{"formula": "α-cristobalite SiO₂(101) surface with 4.9 NH₂/nm²", "case": "band of the Si-N stretch of NH bonded to Hf and Si (mixed with the motion of the slab's own bonds; bend of NH bonded to Hf and Si; one mode per cell) at the reacting site after the step N-H* + Hf(NEtMe)4 → N-Hf(NEtMe)3* + HNEtMe, 1.6 nm² cell", "xc": "rev-vdW-DF2", "remark": "one of several forms of this termination; the product may have lower forms", "average length of the stretching bonds [Å]": 1.702}
{"formula": "InGaZnO₄ (amorphous)", "case": "Ga atom (bonded to 5 O; 2.97 Å from the defect) at interstitial H (charge -1; as a hydroxyl; nearest metals Ga at 2.4 Å, Ga at 2.6 Å, Zn at 2.9 Å, In at 2.9 Å and Zn at 3.0 Å)", "xc": "HSE06 on r2SCAN geometries", "remark": "such values missed their lab check; a learned potential made the glass; it may ionize in a larger cell; metals trap two of the electrons, and in HSE06 such forms are almost never as stable as charge +1; includes a lasting rearrangement of the glass; the sign means little, as η is near 1", "C_Q(⁷¹Ga) [MHz]": 17.5}